Simulation summary

diamond (carbon), substitutional Ca impurity by DFT-r2SCAN (remark: this charge state isn't settled) => Bader charge of the Ca atom (defect charge 0) 1.07 e
pristine CaO(100) surface, top Ca atom (originally bonded to 5 O), lateral cell area of 1.37 nm² by r2SCAN+rVV10 => Bader charge of the Ca atom 1.54 e, length of the Ca atom's shortest bond to the surface 2.35 Å
ferroelectric orthorhombic hafnium oxide, Ca incorporated on the Hf sublattice by DFT-r2SCAN => Bader charge of the Ca atom (defect charge 0) 1.56 e, Bader charge of the Ca atom (defect charge -2) 1.58 e